1. Ta in Im-3m, B trapped at a vacancy, B next to 9 Ta: PBEsol on rescaled r2SCAN geometries (remark: not checked against measurements) Eb of interstitial B to the vacancy (no ZPE, Eb > 0 for attraction) 1.50 eV, vacancy trap binding energy for the boron interstitial (attraction positive, r2SCAN ZPVE included) 1.57 eV